## bare Pd(111) slab, Cl atom (bonded to 3 Pd of the surface; one of 2 alike) of reacted Si2Cl6 (split into Cl3Si (on Pd), 2 × Cl (on Pd) and ClSi (on Pd)), 0.95 nm⁻² coverage
RPBE ΔSCF on r2SCAN+rVV10 geometries results
remark: its lab check passed, but had no case like this; other products may be lower
Cl 2p3/2 core-level binding energy (CLBE, Fermi-level reference, aligned to one measured peak): 197.97 eV

## unfunctionalized (0001) face of hexagonal La₂O₃, Cl atom (in Cl4Si2; bonded to Si; one of 2 alike) of reacted Si2Cl6 (split into Cl4Si2 (on La and O) and 2 × Cl (on La)), 0.83 nm⁻² coverage
r2SCAN ΔSCF on r2SCAN+rVV10 geometries results
remark: its lab check passed, but had no case like this; other products may be lower; a little less sure, as it converged slowly
BE(Cl 2p3/2) relative to E_vac of the surface prior to adsorption (single-line experimental calibration): 204.19 eV

## bare amorphous Al₂O₃ substrate, Cl atom (bonded to Si) of intact adsorbed SiH2Cl2, 0.90 nm⁻² coverage
PBEsol ΔSCF on r2SCAN+rVV10 geometries results
remark: its lab check passed, but had no case like this; one small patch, and a learned potential made the glass; at best metastable, as a reacted form is lower
BE(Cl 2p3/2) relative to E_vac of the surface prior to adsorption (single-line experimental calibration): 206.35 eV

## clean AlN(101̄0), Cl atom (bonded to Cl) of intact adsorbed Cl2, 1.08 nm⁻² coverage
HSE06 ΔSCF on r2SCAN+rVV10 geometries results
remark: its lab check passed, but had no case like this; at best metastable, as a reacted form is lower
BE(Cl 2p3/2) relative to E_vac of the surface prior to adsorption (single-line experimental calibration): 202.28 eV